Cu (111), bare, reaction [C4H9S]* + HfCp(NMe2)3 → NMe2* + [C4H9S]Hf(C5H5)(NMe2)2 (HfCp(NMe2)3 = (cyclopentadienyl)tris(dimethylamido)hafnium) at a full inhibitor layer of butanethiol (bound by BuSH → C4H9S* + ½ H2; 6.1 per nm²), less one molecule per cell,, 1.48 nm² periodic slab, gas held at 10 Pa
functional: transition-state theory on rev-vdW-DF2//r2SCAN+rVV10
remark: not checked against measurements; a surface atom is drawn up, over an unknown barrier; an inhibitor lifts off the surface, over an unknown barrier; from a constrained structure, not a true saddle; the final products' energy is unknown; with estimated vibrations
log10 of the net turnover frequency in s⁻¹ at 150 °C, neglecting competing reactions: -33.6
log10 of the net turnover frequency in s⁻¹ at 250 °C, neglecting competing reactions: -27.7
log10 of the net turnover frequency in s⁻¹ at 350 °C, neglecting competing reactions: -23.6